Computed values

According to r2SCAN+D3(BJ), AgCN (R3m, No. 160) ((11-20) plane strained biaxially by -0.5%) (remark: doubtful: it relaxed to a cell whose proportions differ from the given one's by over 8%) has an electron effective mass of 0.57 m0.
At the PBEsol level, Pt4RhFe (Amm2, No. 38) shows a net magnetization of 0.78 μB/atom.
At the HSE06 level, Fe4Sb5O13 (P-1) (remark: not the ground state; doubtful: the result may owe much to the strain of another method's geometry) shows a calculated bandgap energy of 0.92 eV.
At the r2SCAN level, Sn3Zn6In2Sr4Ge5 (Fmm2, No. 42) shows a V/N of 23.1 A^3/atom.
At the r2SCAN+D4 level, Al5N3Sb2 (I4/mmm, No. 139) (remark: doubtful: it includes the strain energy of another functional's geometry) shows a heat of formation of -0.45 eV/atom.
At the M11 level, ScGe2SbTe5 (P3m1, No. 156) (+2% biaxial (0001) strain at constant perpendicular cell length) shows a calculated direct gap E_g,dir of 3.970 eV.
According to PBEsol, CuSrSBr (P4/nmm, No. 129) (remark: doubtful: the gap is so narrow that the bands may be inverted) has a m_h* (harmonic average over directions) of 0.966 m0.
According to r2SCAN, Sc3S (Cmcm, No. 63) has a cell parameter a of 3.526 Å, a b lattice parameter of 10.96 Å, a c-axis length of 8.316 Å, a ρ_calc of 3.451 g/cm3, a nearest-neighbor distance averaged over all atoms of 2.677 Å and a d_min(Sc–first shell) of 2.676 Å.
At the LDA level, Pd5Fe3 (P4/mmm, No. 123) (uniaxially strained by -2.4% along [100]) shows a DOS within ~0.2 eV of E_F of 0.728 states/eV per atom, a spin polarization P close to the Fermi level of -46.82 % and a largest on-site spin moment of 2.906 μ_B.
According to PBE0, Bi6Se4S2Te3 (P-1, No. 2) has a calculated direct gap E_g,dir of 2.259 eV.
According to r2SCAN, Cd6SSe2Te3 (C2/m, No. 12) has a ρ_calc of 6.755 g/cm3, a nearest-neighbor distance averaged over all atoms of 2.791 Å, a cell parameter a of 21.60 Å, a b lattice parameter of 4.121 Å, a c-axis length of 7.312 Å and a conventional-cell β of 109.6 deg.
At the HSE06 level, BiLa2As (P4/mmm, No. 123) (under 1 GPa pressure) shows a DOS within ~0.2 eV of E_F of 0.055 states/eV per atom.
At the PET-OMat-S (machine-learned potential) level, GaZn3Y4 (R-3m, No. 166) (uniaxially strained by +3.6% along [1-100]) shows an elastic strain energy of 7.770 meV per atom and a stress along the uniaxial loading direction (positive for tension) of 2.929 GPa.
According to PBEsol, Fe6ZrP4 (P-6m2, No. 187) has a DOS within ~0.4 eV of E_F of 0.737 states/eV per atom.
According to r2SCAN, Mg2Si3 (Pnnm, No. 58) has a calculated bandgap energy of 0.00 eV.
According to r2SCAN, Ni3CuFe (Imm2, No. 44) has a V/N of 11.0 A^3/atom.
At the PBE0-1/3 level, MnAg2SeO6 (R3, No. 146) (fixed Ag2MnTeO6 cell) shows a largest on-site spin moment of 3.173 μ_B and a median energy of optical excitations of 7.839 eV.
According to PET-OMat-S (machine-learned potential), In2Ga2P2AsSb (C2) has a heat of formation of -0.22 eV/atom.
At the r2SCAN level, Fr5BrClI3 (P1, No. 1) (P1 atomic arrangement with 40% mixed pairs) shows a heat of formation of -1.92 eV/atom.
According to SCAN, InPd2Hf (P4/mmm, No. 123) has a heat of formation of -0.61 eV/atom.
At the r2SCAN level, Bi2Ba5OS (P4/mmm, No. 123) shows a compression modulus of 36 GPa.
At the PBEsol level, SnHgAg2S3Se (Pc, No. 7) shows a reflectivity at 589 nm of 26.62 %, an index of refraction n for 589 nm light of 2.786, an extinction coefficient k at 589 nm of 0.924, an index of refraction n for 193 nm light of 1.944 and an extinction coefficient k at 193 nm of 1.759.
According to TM, TiHf4Se8Te2 (P3m1, No. 156) (remark: doubtful: it includes the strain energy of another functional's geometry) has a heat of formation of -1.22 eV/atom.
At the r2SCAN level, PdV2Ta6 (Immm, No. 71) shows a calculated bandgap energy of 0.00 eV.